GGA-PBEsol predicts that a (110) film of Zr2MnRh (about 11 Å thick) has an electron work function of 4.08 eV.